Computed values

Compound & Space group & Theory & Density of states at the Fermi level with spin-orbit coupling [per eV per atom] \\
\hline
zirconium tin carbide MAX phase & P6$_3$/mmc, No. 194 & r²SCAN & 0.39 \\